Simulation summary

Calculations on the (100) facet of InGa2PSb2 (I-4m2, no. 119) (6.4 Å slab) with PBEsol+D3(BJ) (remark: doubtful: it includes the strain energy of another functional's geometry) yield a surface energy of 0.82 J/m².

Calculations on the (100) facet of Ga5P2As3 (Imm2, no. 44) (7.9 Å slab) with DFT-LDA (remark: doubtful: it includes the strain energy of another functional's geometry) yield a surface energy of 0.86 J/m².

With PW91, we obtain for the (11-20) facet of 2H-gallium(III) arsenide (10.0 Å slab) a surface energy of 0.49 J/m². When GaAs (F-43m) is measured, the surface energy is 0.87 J/m² ((110) face, fracture energy, fracture experiments).

Calculations on the (10-10) surface of MoCrC2 (P-3m1) (7.3 Å film) with SevenNet-0 (machine-learned potential) yield a surface energy of 1.55 J/m².